DFT results

Crystal  Symmetry  Case  Functional  Remark  top zone-centre optical mode [cm⁻¹]
MgHgTe₂  P-4m2  +1% biaxial strain in the (001) plane  HSE06 hybrid DFT  without LO-TO splitting  246
InGaN₂  Pmn2₁  -  r2SCAN meta-GGA  without LO-TO splitting  664